DFT results

ωB97X-D3(BJ) run on reactant-side complex (gas-phase ligand exchange, NbH₃Cl₂ + BH₃ → NbH₄Cl + BH₂Cl), multiplicity: singlet finished: r(B–Cl) for the bond made in the reaction = 3.83 angstrom, Mayer bond order of the new B–Cl bond made by the reaction = 0.00
hybrid DFT (HSE06) run on interstitial Fe defect in the near-interface region of model 2 of the SiO₂/Si(001) stack, bonded to 4 O (charge +2) or 6 Si (charge -2), 1.5 Å into Si from interface 1 (remark: one site in one model; includes a wider rearrangement of the stack; the defect moves or rebonds away from this site; a charge may be bound only by the small cell) finished: thermodynamic transition level ε(+1/0) relative to the Si valence band maximum = 1.08 eV, E_CBM(Si) − ε(+1/0) = 0.04 eV, +1/0 CTL referenced to the VBM of amorphous SiO₂ = 4.85 eV, E_CBM(a-SiO₂) − ε(+1/0) = 2.63 eV
LAK on r2SCAN geometries run on non-crystalline In-Zn oxide of metal composition In:Zn = 2:1, In atom (bonded to 6 O at 2.16 to 2.33 Å), defect-free, melt-quenched sample 4 (remark: such values missed their lab check, which had only other elements; a learned potential made the glass) finished: C_Q(¹¹⁵In) = -70 MHz
PBEsol on rescaled r2SCAN geometries run on CoSi₂ (Fm3̄m, #225), oxygen trapped by the silicon vacancy (remark: not checked against measurements) finished: log10 of the vacancy concentration per host atom required to trap 50% of the O at 100 °C = -6.7, log10 of the vacancy concentration per host atom required to trap 50% of the O at 400 °C = -3.5, log10 of the vacancy concentration per host atom required to trap 50% of the O at 800 °C = -2.0
r2SCAN+rVV10 run on initially clean Ir(100) after adsorption of 0.9 F atoms per nm², cell area 1.18 nm² finished: avg. Bader partial charge prior to modification, surface Ir binding 1 added F = -0.06 e, mean Bader charge of surface Ir bonded to 1 added F, after modification = 0.20 e, dbb(Ir–Ir), mean over intact back bonds, before modification, surface Ir bonded to 1 added F = 2.673 angstrom, avg. Ir-Ir back bond length, modified surface, intact bonds, surface Ir with 1 added F = 2.711 angstrom
hybrid DFT (HSE06) run on monoclinic HfO2 (P21/c), Sc on Hf's site next to Ta on Hf's site, in its lowest form at each charge (remark: the supercell may bias an open shell's anisotropy; not checked against measurements) finished: ε(0/-1) − E_VBM at ΔV/V = -1.5% (hydrostatic) = 4.861 eV, ε(0/-1) − E_VBM at ΔV/V = +1.5% (hydrostatic) = 4.755 eV, (0/-1) charge transition level above the VBM at -2% biaxial strain in the (001) plane = 4.949 eV, (0/-1) charge transition level above the VBM at +2% biaxial strain in the (001) plane = 4.686 eV, (0/-1) charge transition level above the VBM at -1% strain under uniaxial stress along [100] = 4.853 eV, (0/-1) charge transition level above the VBM at +1% strain under uniaxial stress along [100] = 4.741 eV
DFT (r2SCAN) run on amorphous mixed oxide of indium, gallium and zinc in the atomic proportions 5:1:6, O atom (bonded to 3 In and 1 Zn; 3.12 Å from the defect) at an O vacancy holding two H (charge +2; as one H on metal and a hydroxyl; the missing O was bonded to 4 Zn; nearest metals Zn at 1.9 Å, Zn at 1.9 Å, Zn at 2.0 Å, Zn at 2.0 Å and Ga at 3.6 Å) (remark: not checked against measurements; a learned potential made the glass; without the cell's charged background, about 0.2 eV higher per unit of positive charge; with the core hole its sign may differ) finished: O 1s binding energy shift in the initial-state approximation, relative to the O mean in the pristine film = 0.22 eV, defect-induced initial-state shift in the O 1s binding energy of the same atom = 0.07 eV
DFT (r2SCAN) run on baddeleyite (ZrO₂), C_O–Hf_Zr, net charge +4, oxygen site of coordination number 3, defect symmetry C1 (remark: the structure may be metastable in r2SCAN) finished: ⟨d(C–O)⟩ over 2 O neighbors of the defect C = 1.312 angstrom, net μ_spin = 0 μB
B3LYP-D4/C-PCM run on second intermediate in the aqueous cleavage of the Si-Si bond of Si(OH)3-SiF3 (a cluster model of silicon) by water, 3 further explicit waters, in pure water, associative path; at this point: with the bond broken and a new group on the center finished: Si(central)–Si(leaving) bond length = 4.189 angstrom
HSE06//r2SCAN+rVV10 run on a rearranged form of hydroxylated hexagonal La2O3(0001), with OH, after adsorbing 3.3 HCl per nm², 1.20 nm² cell (remark: a rebuilt layer, which a real surface needn't reach) finished: conduction band edge of the slab's upper half on the absolute (vacuum) scale = -1.63 eV
RPBE on r2SCAN geometries run on Au (Fm3̄m, #225), osmium diffusion by exchange with a vacancy, Au-site substitutional–vacancy pair, vacancy also on the Au site (remark: the same calculation in r2SCAN missed its lab check on differences between solutes; a moment differs between the k-meshes) finished: intrinsic diffusion activation energy (equilibrium vacancies) = 1.69 eV, extrinsic diffusion activation energy (fixed vacancy concentration) = 1.40 eV
HSE06-D3(BJ)//r2SCAN+rVV10 run on bare rutile GeO2(110), etch step *GeF + HF(g) → *GeF-F + H (on 1 O) (HF splitting its H-F bond; once the site has reacted with 1 HF), 1.07 nm² cell (remark: sensitive to the slab's thickness) finished: calculated band gap of the thin slab before the reaction step, including surface states = 3.54 eV, vacuum-referenced highest occupied eigenvalue of the slab prior to the step = -9.10 eV, vacuum-aligned LUMO level of the starting slab = -5.55 eV
r2SCAN+rVV10 run on amorphous WO₃ network, reaction W-O + H2S → W-SH + H-O of one molecule with one W-O bond, post-reaction structure for a 1.81 Å scissile bond chosen as representative, where the attacked tungsten had 4 O ligands and the leaving oxygen bound 2 W at 124° to the bond (remark: a learned potential made the glass; its cells are open ones, with large voids; the attacked bond doesn't fully break) finished: W–O distance (attacked atom to leaving atom) = 2.08 angstrom, distance between the attacked W and the S of the molecule = 2.39 angstrom, separation between the incoming molecule's S and the transferred H = 3.32 angstrom, separation between the departing oxygen and the hydrogen being transferred = 0.98 angstrom
r2SCAN+rVV10 run on chlorinated (110) face of rutile-phase TiO₂ carrying 2.6 terminally bound and 2.6 bridge-bonded chlorine atoms per nm², etch step *TiCl2 + HCl(g) → *TiCl2-Cl + H (on 1 O), where Cl is shared with Ti (HCl splitting its H-Cl bond), site containing one Ti center with initial ligands O (1.83, 1.84, 1.96, 2.01 Å) and Cl (2.47, 2.50 Å), 1.15 nm² slab cell (remark: not checked against measurements; includes the strain of a crowded layer; sensitive to the slab's thickness) finished: adsorption energy of the unreacted molecule (negative = exothermic) = -0.68 eV
hybrid DFT (HSE06) run on hexagonal BN, Be_B–N_B, at the measured lattice, charge 0, spin 1/2, about Cs symmetry, nucleus: B with 3 N at 1.43 to 1.48 Å, 2.47 Å from the atom with the most spin (remark: in a test radical the isotropic part was over 25% off the all-electron value) finished: isotropic component of the boron-11 hyperfine interaction = -3.05 MHz, dipolar hyperfine coupling T of ¹¹B (A∥ = a_iso + 2T) = 0.70 MHz
r2SCAN ΔSCF on r2SCAN+rVV10 geometries run on adsorbate-free Ge(100) with buckled Ge-Ge dimers in a p(2×2) arrangement, C atom (bonded to 2 H, O and C; one of 4 alike) of intact adsorbed Si(OEt)4, coverage = 0.78/nm2 (remark: not checked against measurements) finished: shift in C 1s binding energy relative to C bonded to 2 H, O and C in gas-phase Si(OEt)4 (TEOS) = -0.22 eV, initial-state part of the C 1s shift (relative to C bonded to 2 H, O and C in gaseous Si(OEt)4) = 1.13 eV, final-state (screening) part of the C 1s shift (relative to C bonded to 2 H, O and C in gaseous Si(OEt)4) = -1.35 eV
LAK + Landauer transport run on Al-site P in the Σ5 (210)/[001] symmetric tilt GB of NiAl with the CsCl structure, 2.73 solutes per nm² of boundary (remark: the same calculation in r2SCAN missed its lab check on pure metals' clean boundaries; may not be converged) finished: solute-induced increase in specific grain boundary resistance = 0.036 fΩ m², Sharvin-corrected specific resistance = 0.887 fΩ m², mean electron reflection probability = 47.4 %, Landauer–Büttiker conductance per unit area = 0.5336 ×10¹⁵ S/m²
r2SCAN on r2SCAN+rVV10 geometries run on clean (100) facet of the cubic polymorph of TaN (distorted structure), surface N atom (bonded to 4 Ta, and to Ga of the adsorbate; 0.2 Å above the adsorbate-free surface's top heavy atom) beside intact adsorbed GaEt3, coverage = 0.65/nm2 (remark: the thin slab distorts; the surface is metastable, as it has a lower form) finished: Bader charge on N in the ground state = -1.64 e, Bader charge of N with the core hole (hole charge included) = -1.40 e
B3LYP-D4/C-PCM run on first intermediate in the aqueous cleavage of the Si-N bond of Si(NH2)(OH)2-NHSiH3 (a cluster model of silicon nitride) by HO2⁻ (keeping its O-O bond), 3 further explicit waters, etchant at 1 mol/L, associative path; at this point: adduct finished: interatomic distance r(Si-N) for the bond to the departing group = 1.745 angstrom
DFT (r2SCAN) run on an N vacancy with added 2 H near the interface of Si3N4 on the polar faces of GaN, 1.4 Å into the GaN from interface 1, the Ga face, (0001), of GaN against Si3N4 (remark: one site in one model; the passivant doesn't stay bonded at the defect; its depth differs with its charge; not checked against measurements) finished: binding energy (positive if bound) relative to 2 separate atoms of interstitial H 4.9 Å into the GaN (Fermi level at the VBM of GaN) = 0.87 eV, binding energy (positive if bound) relative to 2 separate atoms of interstitial H 4.9 Å into the GaN (Fermi level at mid-gap of GaN) = 0.87 eV
HSE06 on r2SCAN geometries run on amorphous mixed oxide of indium, gallium and zinc in the atomic proportions 3:1:2, In atom (with a share of the trapped electrons; neighbours O at 2.10, 2.20, 2.33 and 2.42 Å; nearest metal In at 2.78 Å; 1.88 Å from the defect) at an O vacancy (charge 0; the missing O was bonded to 3 In and 1 Ga; nearest metals In at 1.9 Å, In at 2.1 Å, In at 2.3 Å, Ga at 2.9 Å and Zn at 3.3 Å) (remark: such values missed their lab check, which had only other elements; a learned potential made the glass) finished: C_Q(¹¹⁵In) = -389 MHz, quadrupolar asymmetry parameter ηQ = 0.31
rev-vdW-DF2 run on saddle point for N diffusing into stepped Rh(211), 9.9 nitrogen adatoms per square nanometer (7 per cell), all left on the surface but the most weakly bound, which is between its best surface site and its best buried site no deeper than 2.15 Å (remark: a whole plane shifted sideways, so it may depend on the slab's size) finished: lower of the two N vibrational frequencies perpendicular to the path (host atoms fixed) = 490 cm⁻¹, ν⊥(N) (higher of two modes perpendicular to the path, fixed host) = 637 cm⁻¹
PBEsol + non-self-consistent spin-orbit coupling on rescaled r2SCAN geometries run on W₂N (I4₁/amd, #141), suspended 0.55 nm diameter [110]-oriented nanowire, wire stoichiometry W₈N₄, 12 atoms in the 1D unit cell (remark: partly reconstructed from the ideal cut; functionals differ widely on its moments; its moments gain little, and may vanish with more k-points; run without spin, though it may be magnetic) finished: Fermi-level DOS per atom = 0.862 states/(eV atom)
ωB97M-V/SMD//B3LYP-D4 run on third transition state in the aqueous cleavage of the Si-Si bond of Si(OH)3-SiH2PH2 (a cluster model of phosphorus-doped silicon) by water, 3 further explicit waters, in pure water, associative path; at this point: 2 H transfers finished: IAO partial charge of the central Si = 1.95 e, leaving-silicon IAO charge = -0.15 e